First-principles data

PBEsol run on LuAlGa2O6 [Cm, No. 8] (remark: doubtful) finished: harmonic mean of the directional hole effective masses = 0.875 m_0
vdW-DF-cx run on BiSbO4 [Cmmm, No. 65] finished: harmonic mean of the directional hole effective masses = 0.701 m_0
LDA run on ScBN2 [C2/m, No. 12] (remark: doubtful: the gap is so narrow that the bands may be inverted) finished: harmonic mean of the directional hole effective masses = 1.381 m_0
GLLB-SC run on Ga5P2As2Sb [Cm, No. 8] (remark: doubtful) finished: harmonic mean of the directional hole effective masses = 0.150 m_0
r2SCAN run on matlockite-type SrFCl [P4/nmm] finished: harmonic mean of the directional hole effective masses = 1.627 m_0
PBEsol run on ilmenite NaSbO3 [R-3, No. 148] (remark: doubtful) finished: harmonic mean of the directional hole effective masses = 4.427 m_0
PBE+D3(BJ) run on ZrTiCl8 [P2, No. 3] (remark: doubtful) finished: harmonic mean of the directional hole effective masses = 1.993 m_0
PBEsol run on cubic SrZrO3 (remark: doubtful) finished: harmonic mean of the directional hole effective masses = 1.248 m_0
PBEsol run on Pb5S4Se [I-4m2, No. 119] (remark: doubtful) finished: harmonic mean of the directional hole effective masses = 0.592 m_0
r2SCAN run on In2GeSiO7 [Cm, No. 8], (001) biaxial strain, ε = +1.5% (remark: doubtful) finished: harmonic mean of the directional hole effective masses = 1.755 m_0
vdW-DF-C09 run on BaAl2ZrO6 [R32, No. 155] finished: harmonic mean of the directional hole effective masses = 1.015 m_0
revPBE run on Ge4SnSiN8 [R3m, No. 160], (0001) biaxial strain, ε = -0.5% finished: harmonic mean of the directional hole effective masses = 0.729 m_0, strain energy = 0.873 meV/atom, ⟨σ_∥⟩ (tension positive) = -2.643 GPa
PBEsol run on SrPbHfTiO6 [I-4, No. 82] (remark: doubtful) finished: harmonic mean of the directional hole effective masses = 1.157 m_0
PBE run on LiI [P63mc, No. 186], (0001) biaxial strain, ε = -0.75% finished: harmonic mean of the directional hole effective masses = 0.908 m_0
PBEsol run on AcBr3 [P63/m, No. 176] (remark: doubtful) finished: harmonic mean of the directional hole effective masses = 0.743 m_0
r2SCAN run on Cd3HgZn2S6 [Cm] finished: harmonic mean of the directional hole effective masses = 0.400 m_0